Crystal; Symmetry; System; Method; Remark; Result
Cl-terminated Si(100)-(2×1), one Cl per dimer atom; -; "etch step (*Si)SiCl3 + Cl(g) → *Si• + SiCl4(g) (Cl• breaking the last Si-Si back bond; once the site has reacted with 2 Cl2; Ge in place of one of the site's Si neighbours), 1.18 nm² cell"; transition-state theory on HSE06-D3(BJ)//r²SCAN+rVV10; "this method missed its lab check on barriers; a lower path may exist; includes the strain of a crowded layer; semilocal DFT tends to lower or remove radicals' barriers"; "log10 of the surface reaction rate constant in s⁻¹ at 25 °C, from the adsorbed state 2.1; log10 of the surface reaction rate constant in s⁻¹ at 250 °C, from the adsorbed state 6.5; log10 of the surface reaction rate constant in s⁻¹ at 600 °C, from the adsorbed state 8.9"
a-SiBCN (8 at.% H, Si28B24N54C8H10 supercell); -; one N2 molecule, at one cell's lowest site, centred 3.14 Å from the nearest atom of the undisturbed glass, closest contact N to H 2.78 Å; r²SCAN on r²SCAN+rVV10 geometries; "not checked against measurements; the glass is a bond-switching model; for the intact gas, which may also react with the glass"; solution energy (relative to the free gas, negative if bound) -0.12 eV
gaseous PdF4; -; name: palladium tetrafluoride; ωB97M-V//ωB97X-D3(BJ); -; spin multiplicity of the ground state 3
zinc-blende InP; F-43m; interstitial F, charge -1; HSE06 (partly with r²SCAN force constants) + T-matrix; "not checked against measurements; the defect's scattering is probably a little low; a weak resonance can come from the cell's size"; resonant frequency of phonon–defect scattering 3.1 THz
methylated amorphous SiO2 (a model of SiOCH), with 2.8 Si-CH3 and 1.4 OH per nm²; -; "reaction [C4H12NSi]* + Ru(acac)2(CO)2 → [C4H12NSi]Ru(acac)2(CO)* + CO (Ru(acac)2(CO)2 = bis(acetylacetonato)dicarbonylruthenium) at a full inhibitor layer of bis(dimethylamino)dimethylsilane (bound by SiMe2(NMe2)2 + H* → SiC4H12N* + C2H7N; 0.7 per nm²), 1.45 nm² cell, gas at 10 Pa"; transition-state theory on ωB97M-V//r²SCAN+rVV10; "not checked against measurements; one patch of a glass that a learned potential made; the slab may have a lower form; with estimated vibrations"; "log10 of the net rate per site in s⁻¹ at 150 °C, ignoring competing reactions -16.0; log10 of the net rate per site in s⁻¹ at 250 °C, ignoring competing reactions -13.6; log10 of the net rate per site in s⁻¹ at 350 °C, ignoring competing reactions -11.9"
the gas-phase dissociative electron attachment e⁻ + PMe2(iPr) → PMe(iPr)⁻ + CH3; -; -; CCSD(T)//ωB97X-D3(BJ); not checked against measurements; minimum energy thermochemically required for the reaction at 0 K 2.33 eV
elementary step Rh(CH3)Cl2* + H* → RhCl2* + CH4* on Al/Rh-terminated RhAl(110); -; -; harmonic transition-state theory on rev-vdW-DF2; this method missed its lab check on barriers; "log10 of the forward reaction rate per site in s⁻¹ at unit coverages and 200 °C 5.6; log10 of the forward reaction rate per site in s⁻¹ at unit coverages and 300 °C 7.0; log10 of the forward reaction rate per site in s⁻¹ at unit coverages and 400 °C 8.0; log₁₀(k_−1/s⁻¹), reverse step, per site with θ = 1 for each reacting adsorbate, T = 300 °C 1.5"
complex of one oxygen vacancy and 2 hydrogen atoms near the a-Al2O3/a-In3GaZn2O8 interface; -; 2.6 Å into the amorphous In3GaZn2O8 from interface 1; DFT-HSE06; "one site in one model; shallow levels aren't counted; the passivant doesn't stay bonded at the defect; the defect moves or rebonds away from this site; includes a wider rearrangement of the stack"; "equilibrium charge state for E_F = E_VBM of a-In3GaZn2O8 4 e; q(E_F = E_CBM), a-In3GaZn2O8 2 e"
hcp Ru(10-10) with a flat, clean surface; -; cut with its top layer 1.56 Å above the next, primitive surface cell; PBEsol + Boltzmann transport; the same calculation in r2SCAN missed its lab check; "surface diffuseness 1 − p (0 = fully specular) 0.298; excess resistivity × film thickness per surface, thick-film limit, mean over current directions 2.02 μΩ cm nm; surface-scattering contribution to the resistivity–thickness product per surface, thick-film limit, current along [1-210] 2.45 μΩ cm nm; surface-scattering contribution to the resistivity–thickness product per surface, thick-film limit, current along [0001] 1.59 μΩ cm nm; diffuse scattering fraction 1 - p before relaxation (0 for specular scattering) 0.272; fully diffuse value of one surface's contribution to (ρ − ρ_0)d in a thick film 6.78 μΩ cm nm"
oxygen interstitial in low-density a-InGaZnO4 with a density of 5.24 g cm⁻³; -; at a site where it rests at charge 0 as a peroxide ion, with O bonded to Ga at 1.94 Å, Ga at 1.97 Å, and O bonded to Zn at 1.97 Å, In at 2.34 Å; DFT-r2SCAN; "a learned potential made the glass; not checked against measurements, and a related check on crystals missed; a single hole may be bound too weakly; one site in one model; includes a lasting rearrangement of the glass"; effective U parameter (correlation energy) 0.17 eV
NiAl; Pm-3m; Mo on Al's site at the antiphase boundary on (110), with a shift of 1/2[1-11], after sliding sideways from the ideal structure; DFT-r2SCAN; -; "Bader charge of Mo at the site nearest the fault plane 0.10 e; distance between molybdenum and its closest atom, for Mo on the site nearest the fault plane 2.475 Å; Q_Bader(Mo), far from the fault 0.46 e; shortest bond length of Mo in the bulk-like region away from the fault 2.492 Å; relaxation volume far from the fault 4.6 Å^3"
ligand substitution in aqueous medium ([Hf(OH)4(H2O)2] + H⁺ + HSO4⁻ ⇄ [Hf(SO4)(OH)2(H2O)3] + H2O); -; ligand, in any protonation state: sulfate; ωB97M-V/C-PCM//B3LYP-D4 with no outer waters and a literature proton hydration energy; not checked against measurements, and ωB97M-V/SMD's mean absolute error on binding constants is 8.1 log units; logarithm of the equilibrium constant (log_10 K) at 25 °C 8.7
h-boron nitride; -; substitutional Ir on the B site; DFT-HSE06; -; "r_min(Ir–N), charge state q = -1 1.97 Å; off-centre displacement of the Ir atom at charge -1 1.32 Å; r_min(Ir–N), charge state q = -2 1.99 Å; off-centre displacement of the Ir atom at charge -2 1.01 Å; r_min(Ir–N), charge state q = -3 2.05 Å; off-centre displacement of the Ir atom at charge -3 1.03 Å"
the gas-phase ion-pair formation e⁻ + S2Cl2 → SCl⁺ + SCl⁻ + e⁻; -; parent molecule: disulfur dichloride; r²SCAN-D4//ωB97X-D3(BJ); not checked against measurements; minimum energy thermochemically required for the reaction at 0 K 9.83 eV
aqueous cleavage of the Si-O bond of Si(C2H5)(OH)2-OSiH3 (a cluster model of a low-k film or a silane's monolayer) by HF; -; 3 further explicit waters, etchant at 1 mol/L, associative path; ωB97M-V/SMD//B3LYP-D4; "this method missed its lab check; the change with temperature is unreliable"; "free energy of activation ΔG_act (80 °C, max. rise from reactants or any prior minimum) 81.5 kJ/mol; log10 of the Eyring rate constant per bond (s⁻¹) at 80 °C and 1 M etchant 0.8"
reaction hfac* + O* → CF3C(O)CC(CF3)O* + OH* on Rh(211); -; hfac: hexafluoroacetylacetonate; r²SCAN+rVV10//rev-vdW-DF2; "the same calculation in rev-vdW-DF2 missed its lab check; the barrier may be too low, as DFT didn't follow the whole path; the slab's lower magnetic state isn't used"; transition-state energy relative to the separately adsorbed reactants 1.56 eV
free-standing h-BN monolayer with one B vacancy, the 3 atoms bordering it swapped for O, plus one Ta adatom; -; -; rev-vdW-DF2 on r²SCAN+rVV10 geometries; "not checked against measurements; a trap on the path costs more to leave; assumes that the spin changes freely"; activation energy for penetration of the sheet from the site where it lands 0.60 eV
ZrOsGe; P-62m; r2SCAN structure; DFT-HSE06; -; Fermi velocity averaged over the Fermi surface 6.21 ×10⁵ m/s
a-HfO2 slab with 6.7 surface OH per nm²; -; reaction O-H* + BuCCH → O-(BuCCH·H)* (BuCCH = 1-hexyne), 1.19 nm² cell, gas at 10 Pa; transition-state theory on rev-vdW-DF2//r²SCAN+rVV10; "this method missed its lab check on sticking probabilities; a lower path may exist; one patch of a glass that a learned potential made"; "log10 of the net rate per site in s⁻¹ at 150 °C, ignoring competing reactions -11.2; log10 of the net rate per site in s⁻¹ at 250 °C, ignoring competing reactions -9.4; log10 of the net rate per site in s⁻¹ at 350 °C, ignoring competing reactions -8.3; log10 of the net rate per site in s⁻¹ at 450 °C, ignoring competing reactions -7.4"
a-In-Zn-O (cation ratio In:Zn = 1:1); -; "H atom (of a hydroxyl; nearest O at 1.065 and 1.36 Å; its O has In at 2.15 Å (which has 6 O), In at 2.24 Å (5 O), In at 2.36 Å (6 O)) at interstitial H (charge +1; as a hydroxyl; nearest metals In at 2.6 Å, In at 2.6 Å, In at 2.7 Å, In at 2.8 Å and In at 2.8 Å)"; HSE06 on r²SCAN geometries; "such values missed their lab check, which had only other elements; a learned potential made the glass; includes a lasting rearrangement of the glass"; "²H quadrupole coupling constant C_Q 0.086 MHz; EFG asymmetry parameter η 0.03"
AlCl3/SrO-terminated tetragonal SrTiO3(001) (clean); -; coverage 0.83 per nm², intact; HSE06-D3//r²SCAN+rVV10; "not checked against measurements; the real surface's reconstruction is left out"; E(adsorbate/surface) − E(surface) − ½E(Al2Cl6) -4.10 eV
the gas-phase dissociative ionization e⁻ + Zn(NCO)2 → Zn(NCO) + NCO⁺ + 2 e⁻; -; -; B2GP-PLYP-D3(BJ)//ωB97X-D3(BJ); not checked against measurements; minimum energy thermochemically required for the reaction at 0 K 16.20 eV
substitutional As atom in the top layer of Ir(111); -; As relaxes off the site; rev-vdW-DF2; -; "h_As above the clean-surface top atomic plane 0.89 Å; displacement Δr of As from its nominal lattice site 1.02 Å; r(As–nearest Ir) 2.50 Å; net Bader charge of As 0.26 e; maximum displacement of the host atoms 0.07 Å"
cubic indium oxide; -; substitutional Si on the In site, charge +1, S6 symmetry, local vibrational mode: the 3rd highest of 3 found about its light atoms, mostly of atoms other than the defect's Si, 2-fold degenerate, in a phonon gap; DFT-r2SCAN; "further local modes may be missing; may lie within the host's longitudinal optical band"; "fractional contribution of the defect's silicon atom to the kinetic energy of the mode 0.06; fraction of the mode's kinetic energy on a nearby In atom (largest contribution among 4 such atoms) 0.04; fraction of the mode's kinetic energy on a nearby In atom (2nd largest contribution among 4 such atoms) 0.04; fraction of the mode's kinetic energy on a nearby In atom (3rd largest contribution among 4 such atoms) 0.02; fraction of the mode's kinetic energy on a nearby In atom (4th largest contribution among 4 such atoms) 0.02"
w-AlN; -; (0001) film at +3% biaxial strain; DFT-r2SCAN; the same calculation in r2SCAN+rVV10 missed its lab check; "in-plane optical dielectric constant (perpendicular to c) 4.27; ε_∞ parallel to c 4.40"
HfO2/SiO2 on (001) Si0.75Ge0.25 coherently strained to silicon; -; "Si atom (bonded to 4 O at 1.62 to 1.64 Å; 1.8 Å into the amorphous SiO2 from the Si0.75Ge0.25/SiO2 interface at the channel's upper face) in a stack"; HSE06 ΔSCF; "atoms' shifts narrowly missed their lab check; one small model of the interface; the alloy is an ordered stand-in; the frozen core made Si's shifts 12% too large in test molecules; includes this model's interface dipole"; Si 2p binding energy shift relative to the average inside the Si0.75Ge0.25 layer 3.70 eV
the gas-phase dissociative electron attachment e⁻ + TiMe3 → TiMe2 + CH3⁻; -; -; r²SCAN-D4//ωB97X-D3(BJ); not checked against measurements; minimum energy thermochemically required for the reaction at 0 K 2.77 eV
gas-phase dissociative ionization e⁻ + TaCl4(OSiMe3) → TaCl4⁺ + OSiMe3 + 2 e⁻; -; -; r²SCAN-D4//ωB97X-D3(BJ); not checked against measurements; minimum energy thermochemically required for the reaction at 0 K 11.88 eV
OH⁻-mediated Si–O bond scission in the SiO2 model cluster SiF3-OSiH3 in water; -; 3 further explicit waters, etchant at 1 mol/L, associative path; ωB97M-V/SMD//B3LYP-D4; "this method missed its lab check; the change with temperature is unreliable"; "free energy of activation ΔG_act (80 °C, max. rise from reactants or any prior minimum) 68.8 kJ/mol; log10 of the Eyring rate constant per bond (s⁻¹) at 80 °C and 1 M etchant 2.7"
amorphous TiO2 with 4.1 OH per nm²; -; "reaction O-[C3H9Si]* + MoCl5 → O-MoCl4* + [C3H9Si]Cl at a full inhibitor layer of (dimethylamino)trimethylsilane (bound by SiMe3(NMe2) + H* → SiC3H9* + C2H7N; 3.4 per nm²), less one molecule per cell,, 1.46 nm² cell, gas at 10 Pa"; transition-state theory on HSE06-D3(BJ)//r²SCAN+rVV10; "not checked against measurements; from a constrained structure, not a true saddle; one patch of a glass that a learned potential made; the separated products may be too high; the true top may be higher; with estimated vibrations"; "log10 of the net rate per site in s⁻¹ at 250 °C, ignoring competing reactions 4.1; log10 of the net rate per site in s⁻¹ at 400 °C, ignoring competing reactions 4.0; log10 of the net rate per site in s⁻¹ at 550 °C, ignoring competing reactions 3.6"
gaseous Sr(C5Me5); -; name: (pentamethylcyclopentadienyl)strontium; ωB97M-V//ωB97X-D3(BJ); -; "proportion of Sr 5s character in the extra electron's orbital in the optimised anion structure 88 %; excess-electron MO fraction outside the free atoms' occupied AO shells (optimized anion) 9 %; rms radius of the anion orbital holding the extra electron after geometry relaxation 3.1 Å"
aqueous Si–Si bond cleavage in SiH(SiH3)2-SiH3 (a cluster model of silicon) by H2O with the assistance of NH3; -; 3 further explicit waters, etchant at 1 mol/L, associative path; LC-ωPBE-D3(BJ)/SMD//B3LYP-D4; "this method missed its lab check; the change with temperature is unreliable"; log10 of the Eyring rate constant per bond (s⁻¹) at 80 °C and 1 M etchant -5.4